- MoSeTe (space group R3m, rhombohedral): the RPA on parting layers (on PBEsol's orbitals, with rev-vdW-DF2's spacing and relaxation) exfoliation energy in the random phase approximation 23.1 meV/Å^2
- B2IrPt (001) surface (space group Pmma, orthorhombic): r2SCAN specific surface energy 0.54 J m⁻²
- AuGe8Sc15Se32 (space group C2/m, monoclinic): r2SCANh net spin moment 0.00 Bohr magnetons per atom
- Mg8Rh3IrCu12 (space group R-3m): r2SCAN net spin moment 0.00 Bohr magnetons per atom
- Ca16PtS15 (space group Im-3m, cubic): HSE06 calculated E_g (with SOC) 3.60 eV
- Ag11F72IV12 (space group P2/m, monoclinic): HSE06 calculated direct band gap 1.20 eV, calculated E_g (with SOC) 1.04 eV
- AlSi2C2N (space group Cmc21): DD-RSH-CAM calculated bandgap energy 4.49 eV
- Sc4O5 (space group I4/m), no spin: r2SCAN calculated density 4.13 g/cm^3, atomization energy per atom 6.85 eV atom⁻¹, DOS at the Fermi level 0.326 per eV per atom
- RbLi11TaSb3S16 (space group P-1): r2SCAN+rVV10 net spin moment 0.00 Bohr magnetons per atom
- anhydrous carnotite (KO6UV): r2SCAN enthalpy of formation -2.92 eV atom⁻¹
- RbNbTeO6 (space group Imma): r2SCAN+rVV10 B_0 125 GPa
- CdIn4P4S (space group R3m): HSE06+D3 calculated direct band gap 1.44 eV, calculated E_g (with SOC) 1.39 eV, calculated density 4.89 g/cm^3, decomposition energy ΔE_d (compound minus competing phases) 11 meV/atom